{"compound": "fluorite-type CoSi2", "space_group": "Fm-3m", "system": "-1% biaxial strain in the (111) plane", "method": "LDA (VWN)", "density of states within about 0.2 eV of the Fermi level [states/eV per atom]": 0.341, "mean Fermi velocity [10⁵ m/s]": 7.483}